Simulation summary

r²SCAN with HSE06 band edges predicts that the oxygen self-interstitial (O_i) in rhombohedral W2Ba3O9 (R-3c) (under the most favorable growth conditions for the defect) (remark: further charges may be stable) has a formation energy at the VBM for charge state +2 of 0.61 eV and a formation energy at the VBM for charge state +1 of 1.12 eV. r²SCAN with HSE06 band edges predicts that a nickel substitutional on titanium (Ni_Ti) in orthorhombic Ti2CaO5 (Pbam) (Wyckoff position 4h (0.12, 0.64, 0.5), at the chemical potential limit most favourable to the defect) (remark: further charges may be stable) has a formation energy at the VBM for charge state +4 of -0.88 eV, a formation energy at the VBM for charge state +3 of -0.66 eV, a formation energy at the VBM for charge state +2 of 0.14 eV and a formation energy at the VBM for charge state +1 of 0.97 eV. r²SCAN with HSE06 band edges predicts that an oxygen vacancy (V_O) in tetragonal WO3 (tungsten trioxide) (P-42_1m) (4e site, x = 0.24, y = 0.74, z = 0.51, in the growth limit that most favours the defect) (remark: further charges may be stable; The perfect crystal gains by a distortion that a defect or a carrier set off in another calculation, so it is probably unstable at 0 K, and these numbers are for the undistorted form) has a formation energy at the VBM for charge state +1 of -1.20 eV and a formation energy at the VBM for charge state 0 of 1.27 eV. r²SCAN with HSE06 band edges gives a nickel substitutional on tantalum (Ni_Ta) in rhombohedral Ta4Na2O11 (R-3c) (18e site, x = 0.36, y = 0, z = 0.25, in the growth limit that most favours the defect) (remark: further charges may be stable) a formation energy at the VBM for charge state +3 of 0.88 eV and a formation energy at the VBM for charge state +2 of 1.11 eV. r²SCAN with HSE06 band edges gives antisite nitrogen on the aluminum sublattice (N_Al) in monoclinic Al3YN4 (Cm) (2a site (0.75, 0, 0.41), most favorable growth conditions for the defect) a formation energy at the VBM for charge state +2 of 3.05 eV. r²SCAN with HSE06 band edges predicts that antisite titanium on the lead sublattice (Ti_Pb) in tetragonal lead titanate (P4mm) (under the most favorable growth conditions for the defect) (remark: further charges may be stable) has a formation energy at the VBM for charge state +2 of -1.55 eV and a formation energy at the VBM for charge state +1 of 0.28 eV. r²SCAN with HSE06 band edges predicts that an oxygen vacancy (V_O) in trigonal CsSbP2O8 (P-3) (Wyckoff 2d, x = 1/3, y = 2/3, z = 0.15, chemical potentials most favourable to this defect) (remark: further charges may be stable) has a formation energy at the VBM for charge state +2 of -1.93 eV. r²SCAN+rVV10 with HSE06 band edges gives a molybdenum substitutional on vanadium (Mo_V) in alpha-vanadium pentoxide (Pmmn) (under the most favorable growth conditions for the defect) (remark: further charges may be stable) a formation energy at the VBM for charge state +1 of -2.27 eV and a formation energy at the VBM for charge state 0 of 0.45 eV.